Calculated properties

With r2SCAN, we obtain for a (110)-oriented surface of BrNd3S8Si2 (space group No. 15) (outermost layer a half layer of Br, subsurface Nd) (remark: 4f levels left out) a theoretical gap at face of 2.58 eV.